First-principles data

- MgCdZn2O4 (space group Amm2): DFT-LDA electron effective mass 0.18 m_e
- Ta₂O₅ (space group Pbam): r²SCAN electron effective mass 0.74 m_e
- ordered In₀.₅Al₀.₅As₀.₇₅Sb₀.₂₅ (space group Amm2): GGA-PBEsol (remark: doubtful: the gap is so narrow that the bands may be inverted) electron effective mass 0.03 m_e
- CaZrO₃ (space group P3m1): GGA-PBEsol (remark: doubtful) electron effective mass 1.25 m_e
- Y2Ga2AlN5 (space group Cm): GGA-PBEsol electron effective mass 0.80 m_e
- ordered Si₀.₅Ge₂.₅N₄ (space group R-3m): GGA-PBE electron effective mass 0.32 m_e
- GaBP₂ (space group P3m1): WC electron effective mass 0.31 m_e
- Sb2SeTe2 (space group R3m): r²SCAN+D3(BJ) electron effective mass 0.11 m_e